| Compound | Symmetry | Case | Functional | Remark | Result |
|---|---|---|---|---|---|
| HfN | Fm-3m | dissolved Y, rich limits set by the pure elements or spontaneous vacancies, ignoring other compounds | optB86b-vdW on r2SCAN geometries | the same calculation in r2SCAN missed its lab check | equilibrium activation energy Q for diffusion via Hf vacancies in the Hf-rich limit, measured from its lowest-energy site 6.34 eV; activation energy for Hf-vacancy-mediated diffusion at equilibrium under N-rich conditions, referenced to the most stable site 4.68 eV |
| cubic HfC (hafnium(IV) carbide) | Fm-3m | nickel impurity atoms dissolved, chemical-potential range limited by precipitation of the pure elements or by vacancies forming spontaneously, without other compounds as competing phases | optB86b-vdW on r2SCAN geometries | the same calculation in r2SCAN missed its lab check; this route is in doubt | equilibrium activation energy Q for diffusion via Hf vacancies in the Hf-rich limit, measured from its lowest-energy site 14.06 eV; activation energy for Hf-vacancy-mediated diffusion at equilibrium under C-rich conditions, referenced to the most stable site 9.81 eV |